Formula; Symmetry; System; Functional; Result
TiNbSi4; F222; neutral Ti vacancy, 36-atom cell; PBE; electronic DOS in a window of about ±0.4 eV centered on the Fermi energy 0.325 states/eV per atom
Ir; -; neutral C in an interstitial position, calculated in a cell of 27 atoms; PBEsol; electronic DOS in a window of about ±0.4 eV centered on the Fermi energy 0.957 states/eV per atom
dhcp Pd; P63/mmc; neutral Pd vacancy (site 2 of 2), 36-atom cell; PBEsol; electronic DOS in a window of about ±0.4 eV centered on the Fermi energy 1.763 states/eV per atom
CaCl2-type VO2; Pnnm; -; vdW-DF2; "electronic DOS in a window of about ±0.4 eV centered on the Fermi energy 0.531 states/eV per atom; spin polarization near EF 92.28 %; highest spin moment of any atom 1.035 μB"
BeGeAs2; R3m, No. 160; -; r2SCAN; electronic DOS in a window of about ±0.4 eV centered on the Fermi energy 0.047 states/eV per atom
Au-Cu-Sn compound Au3Cu5Sn8; P2/m, No. 10; Pb dopant on a Sn site (site 3 of 4), on 1 of 16 sublattice sites; r²SCAN+rVV10; electronic DOS in a window of about ±0.4 eV centered on the Fermi energy 0.333 states/eV per atom
cobalt copper germanide (CoCuGe2); Pmn21, No. 31; Pd dopant on a Co site, x_Pd = 25%; PBEsol; electronic DOS in a window of about ±0.4 eV centered on the Fermi energy 0.404 states/eV per atom
Nb-W-Al-Zn compound Nb4W4Al23Zn; I4/mmm, No. 139; -; r²SCAN+SOC; electronic DOS in a window of about ±0.4 eV centered on the Fermi energy 0.316 states/eV per atom